Computed values

P63/m Si3N4(11-20) on Fddd Ag2SO4(111)
functional: r2SCAN+rVV10
work of separation (WoS): 2.34 J/m²
shortest interfacial contact distance: 1.68 Å
interfacial dipole: 1.77 eV

Fd3̄m Si (111) covered by I4/mmm Bi₂O₂Te (101)
functional: r2SCAN+rVV10
shortest interfacial contact distance: 1.67 Å

Pm3̄m NiAl (110) contact on I4₁/a SrAu₂O₄ (110)
functional: r2SCAN+rVV10 with HSE06 band edges
remark: this method failed a lab check: a barrier's change between two metals on one substrate
electron barrier height: 0.931 eV
hole barrier height: 2.20 eV

bilayer with ScOBr on top of Mo₀.₅W₀.₅Te₂
functional: r2SCAN+rVV10 with HSE06 band edges
remark: this method failed a lab check: barrier for holes
valence-band edge of the bottom layer above that of the top layer: 3.25 eV

Fm3̄m GeTe (100)/P3̄m1 CaZn₂As₂ (0001) stack, lattice match 2
functional: r2SCAN+rVV10 with HSE06 band edges
valence-band edge of the film above that of the substrate: 0.268 eV
conduction-band edge of the film above that of the substrate: -0.664 eV

F4̄3m InSb (110) covered by I4̄2d CdSnP₂ (110)
functional: r2SCAN+rVV10
work of separation (WoS): 0.763 J/m²
shortest interfacial contact distance: 2.50 Å
interfacial dipole: 0.574 eV

Fm-3m Ag(110) on C2/m AlWO4(20-1)
functional: r2SCAN+rVV10 with HSE06 band edges
remark: this method failed a lab check: a barrier's change between two metals on one substrate
electron barrier height: 0.332 eV
hole barrier height: 2.00 eV

F4̄3m NbFeSb (110)/F4̄3m GaAs (110) stack
functional: r2SCAN+rVV10 with HSE06 band edges
valence-band edge of the film above that of the substrate: 0.611 eV
conduction-band edge of the film above that of the substrate: 0.561 eV

Fm3̄m AgCl (110)/P6₃mc AlN (112̄0) stack
functional: r2SCAN+rVV10 with HSE06 band edges
valence-band edge of the film above that of the substrate: -0.0854 eV
conduction-band edge of the film above that of the substrate: -3.37 eV

P3̄m1 CaZn₂P₂ (0001)/P6₃mc CdS (101̄0) stack
functional: r2SCAN+rVV10 with HSE06 band edges
valence-band edge of the film above that of the substrate: 1.06 eV
conduction-band edge of the film above that of the substrate: 0.361 eV

Pb₃Zr in contact with Al₂O₃
functional: DFT-r2SCAN
remark: a learned potential made the glass
vacuum work function of the separated metal slab: 3.88 eV
unrelaxed work of separation: 0.447 J/m²

Cmc2₁ SrBi₂Ta₂O₉ (100) covered by Fm3̄m CaO (100)
functional: r2SCAN+rVV10
shortest interfacial contact distance: 2.17 Å
interfacial dipole: -3.26 eV

R3̄m KNdTe₂ (101̄1) covered by Im3̄m Fe (100), lattice match 2
functional: r2SCAN+rVV10
remark: this method failed a lab check: work of separation
work of separation (WoS): 0.861 J/m²

Fm3̄m Cu (100) covered by I4/mcm W₂B (001), lattice match 3
functional: r2SCAN+rVV10
work of separation (WoS): 4.22 J/m²
shortest interfacial contact distance: 2.56 Å
contact potential difference: 0.773 eV

P6̄m2 WC (101̄0) contact on Pnma GeSe (100), lattice match 2
functional: r2SCAN+rVV10 with HSE06 band edges
remark: this method failed a lab check: a barrier's change between two metals on one substrate
electron barrier height: 0.935 eV
hole barrier height: 0.397 eV

R3̄m KSmS₂ (101̄4)/P4₂/mnm MgF₂ (100) stack
functional: r2SCAN+rVV10 with HSE06 band edges
remark: 4f levels left out
valence-band edge of the film above that of the substrate: 5.39 eV
conduction-band edge of the film above that of the substrate: -1.15 eV

Co₃Sc in contact with HfO₂
functional: DFT-r2SCAN
remark: a learned potential made the glass; this method failed a lab check: effective work function on HfO₂
eWF: 3.68 eV

Pnma CaTiO₃ (010)/Pna2₁ CdP₂ (100) stack
functional: r2SCAN+rVV10 with HSE06 band edges
valence-band edge of the film above that of the substrate: -2.76 eV
conduction-band edge of the film above that of the substrate: -0.949 eV

bilayer with ZrSe₂ on top of GaSe
functional: r2SCAN+rVV10 with HSE06 band edges
remark: this method failed a lab check: barrier for holes
valence-band edge of the bottom layer above that of the top layer: -0.397 eV

P4₂/mnm SnO₂ (101) covered by P2₁2₁2 As₂SO₆ (001)
functional: r2SCAN+rVV10
work of separation (WoS): 0.707 J/m²
shortest interfacial contact distance: 1.93 Å
interfacial dipole: 0.174 eV

Sb/In₂AsP (110)
functional: DFT-r2SCAN
interfacial energy σ: 0.562 J/m²

CaLa2Bi2 in P4/mbm
functional: DFT-r2SCAN
calculated E_gap: 0.00 eV

Ge₄Te₃Se in P2/c, No. 13
functional: DFT-HSE06
smallest vertical energy difference, up to 5 eV, between the electron band and the next band near the conduction band edge in HSE06: 0.01 eV

Fm3̄m TiN (100) contact on F4̄3m ScNiSb (100)
functional: r2SCAN+rVV10 with HSE06 band edges
remark: this method failed a lab check: a barrier's change between two metals on one substrate
electron barrier height: 0.138 eV
hole barrier height: 0.222 eV